Computed values

non-crystalline In–Ga–Zn oxide with [In]:[Ga]:[Zn] = 3:2:1, O atom (bonded to 3 In; to 4 In without the defect; 3.61 Å from the defect) at interstitial H (charge -1; as a hydroxyl; nearest metals In at 2.5 Å, In at 2.6 Å, Ga at 2.6 Å, In at 2.6 Å and In at 2.8 Å)
functional: HSE06 on r²SCAN geometries
remark: such values missed their lab check; a learned potential made the glass; it may ionize in a larger cell; metals trap two of the electrons, and in HSE06 such forms are almost never as stable as charge +1
¹⁷O quadrupole coupling C_Q (eQV_zz/h): 4.23 MHz

the reaction CH3CH2OH* → CH3CHOH* + H* on Ir(111) precovered with 2.9 PF3 per nm², 1.03 nm² cell
functional: harmonic transition-state theory on optB88-vdW//rev-vdW-DF2
remark: the same calculation in rev-vdW-DF2 missed its lab check on clean surfaces' barriers; any barrier to entering the layer is left out
log10 of the reactive uptake coefficient at 300 °C, excluding site blocking by the layer: -1.4

surface step Si2H6* → SiH3SiH2* + H* on the Ni termination of δ-Ni2Si(100) (cell axes b < a < c) covered beforehand with 2.9 PF3 per nm², slab cell with a surface area of 1.05 nm²
functional: rev-vdW-DF2
remark: the layer rearranges into a higher form than its reference, and a lower one may exist
breaking Si-H bond distance at the TS: 2.10 Å
rigid-slab imaginary frequency at the first-order saddle point, given as a positive number: 402 1/cm
transition-state net Bader charge of the adsorbate: 0.09 e
change in forward activation energy on including zero-point energy: -0.04 eV

Ge(111):H, one H on each top Ge atom, after substituting F for 2.4 H per nm², 1.25 nm² slab cell
functional: r²SCAN+rVV10
remark: this method missed its lab check on level shifts
vacuum level shift relative to the unmodified surface, referenced to the electrostatic potential deep in the slab: 0.92 eV

α-quartz silica in P3_221, O-site vacancy complexed with a Ge substitutional on Si (V_O–Ge_Si), M_tot = 1 μ_B at q = -1, M_tot = 0 μ_B at q = -2
functional: HISS + one-dimensional multiphonon theory with HSE06 coupling
remark: the same atoms are lower as another defect; the repulsion is overstated; such values missed their lab check badly, and real capture can be far faster
direct NMP electron capture cross section, 300 K, charge state -1: 2.2e-22 cm²

zinc-blende gallium phosphide in F-43m, diffusion of the Zn_Ga-V_Ga complex, path: the lowest for long-range travel, charge -4
functional: DFT-PBEsol
remark: the pair may not be bound; a rival form or path lies close; not checked against measurements
lowest principal value of the migration dipole tensor, P_saddle − ⟨P_ground⟩ with the ground state averaged over its orientations (positive when it dilates the lattice): -3.3 eV
middle principal value of the elastic dipole difference between the transition state and the orientational average of the ground state, positive for expansion: -0.3 eV
largest principal value of the saddle-point elastic dipole tensor relative to the orientationally averaged ground-state dipole tensor (positive for lattice expansion): 5.0 eV

reaction H2* + I* → HI* + H* on Al/Cu-terminated η2-CuAl(001) (axes b < c < a)
functional: rev-vdW-DF2
H–H separation in the transition state of the bond undergoing scission: 2.99 Å
transition-state H–I distance for the bond being formed: 1.64 Å
rigid-slab imaginary frequency at the first-order saddle point, given as a positive number: 130 1/cm
transition-state net Bader charge of the adsorbate: -0.73 e
change in forward activation energy on including zero-point energy: 0.01 eV

wurtzite aluminum nitride in P6_3mc, N-site vacancy complexed with a Hf substitutional on Al (V_N–Hf_Al), charge +1, spin 1/2, about Cs symmetry, nucleus: Al with 4 N at 1.87 to 1.90 Å, 5.34 Å from the atom with the most spin, mean of 2 alike
functional: DFT-HSE06
²⁷Al CQ: 1.83 MHz
η_EFG: 0.59
Voronoi spin population of the atom: 0.006 electrons
PAW-sphere s spin population of the atom: 0.001 electrons
Np↑ − Np↓ in the atom's PAW sphere: 0.003 electrons
d-orbital spin population in the atom's PAW sphere: 0.002 electrons